[transition-state theory on rev-vdW-DF2//r2SCAN+rVV10] amorphous Si3N4 with surface densities of 4.3 NH2 and 4.3 NH per nm², reaction N-H* + Ru(EtCp)2 → N-Ru(EtCp)* + EtCpH (Ru(EtCp)2 = bis(ethylcyclopentadienyl)ruthenium) at a full inhibitor layer of 2,2,6,6-tetramethyl-3,5-heptanedione (enol) (bound by Hthd + NH2* → C11H19O2* + NH3; 1.7 per nm²), less one molecule per cell,, 1.16 nm² cell, gas at 10 Pa (remark: not checked against measurements; crowded by its periodic images; its edge-sharing tetrahedra may be unusually reactive; one patch of a glass that a learned potential made; the product can fall back, so it assumes a further step that takes 1 s; the reference layer relaxed to a lower form; the slab has a lower form; with estimated vibrations): log₁₀ of the net reaction rate per surface site (s⁻¹) at 150 °C, side reactions ignored = -25.5, log₁₀ of the net reaction rate per surface site (s⁻¹) at 250 °C, side reactions ignored = -19.9, log₁₀ of the net reaction rate per surface site (s⁻¹) at 350 °C, side reactions ignored = -16.1
[transition-state theory on ωB97M-V//r2SCAN+rVV10] amorphous Al2O3 surface with an OH density of 7.2 nm⁻², reaction Mo(CO)6 → Mo(CO)5* + CO at a full inhibitor layer of iodoethane (bound by EtI + H* → C2H5* + HI; 4.5 per nm²), 1.11 nm² cell, gas at 10 Pa (remark: not checked against measurements; no saddle was found; one patch of a glass that a learned potential made; the products lie above the transition state; the slab has a lower form; with estimated vibrations): log₁₀ of the net reaction rate per surface site (s⁻¹) at 150 °C, side reactions ignored = -14.8, log₁₀ of the net reaction rate per surface site (s⁻¹) at 250 °C, side reactions ignored = -12.0, log₁₀ of the net reaction rate per surface site (s⁻¹) at 350 °C, side reactions ignored = -10.0